DFT results

sodium niobium oxide (NaNbO₃) (R3m), ε_biax = +2.4% in the (0001) plane, all other strains zero
functional: DFT (PBEsol)
energy relative to the unstrained cell: 14.04 meV/atom
mean in-plane stress, positive in tension: 7.561 GPa

Ga3Al3As5Sb (P3m1), +1% biaxial strain in the (0001) plane
functional: r2SCAN meta-GGA
energy relative to the unstrained cell: 2.356 meV/atom
mean in-plane stress, positive in tension: 1.560 GPa